Compound, System, Method, Remark, Result
bare Ru(0001) slab, "reaction Ru(EtCp)2 → C14H17Ru* + H* (by C-H scission; Ru(EtCp)2 = bis(ethylcyclopentadienyl)ruthenium) at a full inhibitor layer of benzoic acid (bound by PhCOOH → C7H5O2* + ½ H2; 1.9 per nm²), 1.57 nm² cell", rev-vdW-DF2//r2SCAN+rVV10, "not checked against measurements; the inhibitors move aside, over an unknown barrier", "E_TS relative to the separated reactants 0.94 eV; ΔE‡ (from the adsorbed state) 1.78 eV; transition-state energy difference between the inhibited and uninhibited surfaces (inhibited − uninhibited, each at its best site) 2.78 eV; ΔE, separated reactants → adsorbed products 0.74 eV"
"model of the native oxide film on cobalt, wurtzite CoO(0001) with bridging OH at a surface density of 5.7 nm⁻²", "reaction Ru(acac)2(CO)2 → RuC12H14O6* (in which the surface's O-H bond parts; Ru(acac)2(CO)2 = bis(acetylacetonato)dicarbonylruthenium), 1.40 nm² cell", r2SCAN+rVV10, -, partial charge of the reacting O atom at the transition state from Bader analysis -1.14 e; partial charge of the reacting H atom at the transition state from Bader analysis 0.59 e; partial charge of the reacting C atom at the transition state from Bader analysis 1.04 e
pristine (100) surface of TiN, "reaction [C2H2N3]* + Mo(CO)6 → [C2H2N3]Mo(CO)5* + CO at a full inhibitor layer of 1,2,4-triazole (bound by triazole → C2H2N3* + ½ H2; 5.6 per nm²), less one molecule per cell,, 1.78 nm² cell, gas at 10 Pa", transition-state theory on rev-vdW-DF2//r2SCAN+rVV10, "not checked against measurements; from a constrained structure, not a true saddle; with estimated vibrations", "log10 of the net rate per site in s⁻¹ at 150 °C, ignoring competing reactions -10.9; log10 of the net rate per site in s⁻¹ at 250 °C, ignoring competing reactions -9.2; log10 of the net rate per site in s⁻¹ at 350 °C, ignoring competing reactions -8.0"
a-SiO2 with a surface OH coverage of 4.1 per nm², "reaction O-H* + Mn(iPr-amd)2 → O-Mn(iPr-amd)* + HiPr-amd (Mn(iPr-amd)2 = bis(N,N'-diisopropylacetamidinato)manganese) at a full inhibitor layer of (dimethylamino)trimethylsilane (bound by SiMe3(NMe2) + H* → SiC3H9* + C2H7N; 2.8 per nm²), 1.45 nm² cell, gas at 10 Pa", transition-state theory on HSE06-D3(BJ)//r2SCAN+rVV10, not checked against measurements; a higher saddle may lie on the way; one patch of a glass that a learned potential made; the slab has a lower form; with estimated vibrations, "Arrhenius activation energy referenced to the adsorbed state at 250 °C 3.20 eV; log10 of the first-order rate constant for reaction of the adsorbed species, in s⁻¹, at 250 °C -21.6; base-10 logarithm of the reverse rate coefficient in s⁻¹ at 250 °C 0.4; log10 of the reaction probability per surface collision at 250 °C -33.7"
bare Ir(111) slab, "reaction MoO2Cl2 → MoO2Cl* + Cl* at a full inhibitor layer of (dimethylamino)trimethylsilane (bound by SiMe3(NMe2) → SiC5H14N* + ½ H2; 1.9 per nm²), less one molecule per cell,, 1.59 nm² cell, gas at 10 Pa", transition-state theory on rev-vdW-DF2//r2SCAN+rVV10, not checked against measurements; with estimated vibrations, "Arrhenius activation energy referenced to the adsorbed state at 400 °C 0.05 eV; log10 of the first-order rate constant for reaction of the adsorbed species, in s⁻¹, at 400 °C 12.8; base-10 logarithm of the reverse rate coefficient in s⁻¹ at 400 °C 11.7; lg(r_f / s⁻¹) per site, reverse reaction excluded, T = 400 °C 4.2"
bare Cu(111) slab, "reaction Cu(dmap)2 → C10H23CuN2O2* + H* (by C-H scission; Cu(dmap)2 = bis(1-dimethylamino-2-propoxo)copper), 1.48 nm² cell, gas at 10 Pa", transition-state theory on optB88-vdW//r2SCAN+rVV10, "r2SCAN+rVV10 missed its lab check on sticking probabilities; a lower, reacted state exists; with estimated vibrations", "Arrhenius activation energy referenced to the adsorbed state at 250 °C 0.97 eV; log10 of the first-order rate constant for reaction of the adsorbed species, in s⁻¹, at 250 °C 3.5; base-10 logarithm of the reverse rate coefficient in s⁻¹ at 250 °C 7.9; log10 of the reaction probability per surface collision at 250 °C 0.0"
"bare Ge(100), with buckled dimers (p(2×2)) versus amorphous SiO2 with 4.1 OH per nm²", "initial uptake of SiCl4 with no inhibitor, precursor at 10 Pa", transition-state theory on r2SCAN+rVV10 (no better than guessing on published processes), "this method missed its lab check on sticking probabilities; first steps on ideal surfaces, not a film's selectivity; one patch of a glass that a learned potential made; the limits are for a further step that takes 1 s or no time; the reference surface relaxed to a lower form; the slab has a lower form; this approach missed its lab check on selectivity; uptake on bare Ge may be too low", upper limit on the base-10 logarithm of the ratio of precursor uptake rates on bare germanium versus SiO2 at 500 °C 3.9; upper limit on the base-10 logarithm of the ratio of precursor uptake rates on bare germanium versus SiO2 at 600 °C 3.6
"amorphous Si3N4 with 4.3 NH2 and 4.3 NH per nm², carrying the product of Ru(PhEt)(Et-chd) → Ru(PhEt)* + Et-chd", "reaction Ru(PhEt)* + H2 → RuH(PhEt·H)*, 1.16 nm² cell", HSE06-D3(BJ)//r2SCAN+rVV10, not checked against measurements; a lower path may exist; a spin crossing wasn't calculated; includes a rearrangement of the surface; its edge-sharing tetrahedra may be unusually reactive; one patch of a glass that a learned potential made; the precursor's own reaction is doubtful; the reference surface relaxed to a lower form; the slab has a lower form; the surface rearranged as it relaxed, ΔE‡ (from the adsorbed state) 0.47 eV
"disordered RuO2 layer on Ru(0001), with 3.8 OH per nm² (a model of ruthenium's native oxide), carrying the product of O-H* + Ru(tmm)(CO)3 → O-Ru(CO)3(tmm·H)*", "H2 adsorbed, 1.57 nm² cell, gas at 10 Pa", transition-state theory on r2SCAN+rVV10, not checked against measurements; one patch of a glass that a learned potential made; the reference surface relaxed to a lower form, "log10 of the equilibrium site occupancy (fraction of sites) by the intact molecule at 250 °C, neglecting reactions -8.0"
a-InGaZnO4 with a surface OH coverage of 6.9 per nm², "reaction O-H* + Hf(OtBu)4 → O-Hf(OtBu)3* + tBuOH (Hf(OtBu)4 = tetrakis(tert-butoxo)hafnium), 2.33 nm² cell, gas at 10 Pa", transition-state theory on rev-vdW-DF2//r2SCAN+rVV10, this method missed its lab check on sticking probabilities; one patch of a glass that a learned potential made; the slab has a lower form, log10 of the reaction probability per surface collision at 250 °C 0.0
"bare Ge(100), with buckled dimers (p(2×2))", "reaction Si3H8 → SiH2(SiH3)* + SiH3*, 1.28 nm² cell, gas at 10 Pa", transition-state theory on rev-vdW-DF2//r2SCAN+rVV10, this method missed its lab check on sticking probabilities; a lower path may exist; with estimated vibrations, "log10 of the first-order rate constant for reaction of the adsorbed species, in s⁻¹, at 250 °C 4.7"
amorphous HfO2 with 6.7 OH per nm², "tris(cyclopentadienyl)lanthanum adsorbed on a full inhibitor layer of aniline (bound by aniline + OH* → C6H6N* + H2O; 4.2 per nm²), 1.19 nm² cell", r2SCAN+rVV10, not checked against measurements; one patch of a glass that a learned potential made, molecular adsorption energy (negative if bound) -0.95 eV
bare W(110) slab, "reaction MoCl5 → MoCl4* + Cl* at a full inhibitor layer of butanethiol (bound by BuSH → C4H9S* + ½ H2; 6.1 per nm²), 1.48 nm² cell", rev-vdW-DF2//r2SCAN+rVV10, "not checked against measurements; the inhibitors move aside, over an unknown barrier; the top may be a constrained point on the way into the layer", "E_TS relative to the separated reactants 2.54 eV; transition-state energy difference between the inhibited and uninhibited surfaces (inhibited − uninhibited, each at its best site) 8.68 eV"
hydroxylated monoclinic ZrO2 (-111) surface with a bridging OH density of 4.5 nm⁻², "reaction O-H* + MoCl5 → O-MoCl4* + HCl at a full inhibitor layer of ethanol (bound by EtOH + OH* → C2H5O* + H2O; 4.5 per nm²), less one molecule per cell,, 1.33 nm² cell, gas at 10 Pa", transition-state theory on r2SCAN+rVV10, not checked against measurements; with estimated vibrations, "Arrhenius activation energy referenced to the adsorbed state at 400 °C 0.27 eV; log10 A (s⁻¹), reaction from the adsorbed state, 400 °C 13.6; log10 of the first-order rate constant for reaction of the adsorbed species, in s⁻¹, at 400 °C 11.6; base-10 logarithm of the reverse rate coefficient in s⁻¹ at 400 °C 8.2; log10 of the reaction probability per surface collision at 400 °C 0.0"
native copper oxide modeled as Cu2O(100) with 5.6 bridging OH nm⁻², "reaction O-H* + HfCl4 → O-HfCl3* + HCl at a full inhibitor layer of acetylacetone (enol) (bound by Hacac + OH* → C5H7O2* + H2O; 2.8 per nm²), less one molecule per cell,, 1.43 nm² cell, gas at 10 Pa", transition-state theory on optB88-vdW//r2SCAN+rVV10, "not checked against measurements; the inhibitors move aside, over an unknown barrier; with estimated vibrations", Arrhenius activation energy referenced to the adsorbed state at 250 °C 1.11 eV; log10 of the reaction probability per surface collision at 250 °C 0.0
hydroxylated h-La2O3(0001) with 10.0 OH nm⁻², "reaction O-H* + RuO4 → O-RuO3(OH)*, 1.20 nm² cell, gas at 10 Pa", transition-state theory on rev-vdW-DF2//r2SCAN+rVV10, "this method missed its lab check on sticking probabilities; an electron probably moves on adsorption; its electronic state is in doubt; the product can fall back, so it assumes a further step that takes 1 s; the slab has a lower form; the surface has many forms, and lower ones may exist; with estimated vibrations", "log10 of the net rate per site in s⁻¹ at 150 °C, ignoring competing reactions -8.5; log10 of the net rate per site in s⁻¹ at 250 °C, ignoring competing reactions -9.5; log10 of the net rate per site in s⁻¹ at 350 °C, ignoring competing reactions -10.1; log10 of the net rate per site in s⁻¹ at 450 °C, ignoring competing reactions -10.5"